DFT results

CoPt2Cu2 (P-3m1), -2.4% uniaxial strain along [0001] by EAM (force field) => mean atomic volume 12.4 Å3/atom